[DFT (r2SCAN)] Mn6AlP4 [P-6m2]: calculated energy gap = 0.0 eV
[DFT (r2SCAN)] Mn6ZnGeN2 [P4/mmm]: calculated energy gap = 0.0 eV
[hybrid DFT (HSE06)] Co2PaO6 [P-31m]: calculated energy gap = 2.2 eV
[hybrid DFT (HSE06)] K2Cr2TiTe6 [C2/m]: calculated energy gap = 0.4 eV
[DFT (r2SCAN)] TlEuW2O8 [C2/c]: calculated energy gap = 0.4 eV
[DFT (r2SCAN)] Y5Ni2Pd [I4/mcm]: calculated energy gap = 0.0 eV
[hybrid DFT (HSE06)] Y4CTeSe2 [P2/m]: calculated energy gap = 0.0 eV
[hybrid DFT (HSE06)] La3CrS6 [Pnnm]: calculated energy gap = 1.1 eV
[GW (G0W0@r²SCAN)] MgNiGeO4 [Imma]: calculated energy gap = 4.2 eV
[DFT (r2SCAN)] Sr2PtAu [P4/mmm]: calculated energy gap = 0.0 eV
[DFT (r2SCAN)] Sc6Co2Ag [Immm]: calculated energy gap = 0.0 eV
[DFT (r2SCAN)] Nb3P6TeO24 [R3]: calculated energy gap = 0.2 eV
[DFT (r2SCAN)] BaAg2S2 [Pnma]: calculated energy gap = 0.9 eV
[r²SCAN+rVV10] K3TlS3 [C2/m]: calculated energy gap = 2.2 eV
[DFT (r2SCAN)] Y3ScGe2C [Immm]: calculated energy gap = 0.0 eV
[hybrid DFT (HSE06)] Ce2SbON [I-4m2]: calculated energy gap = 0.3 eV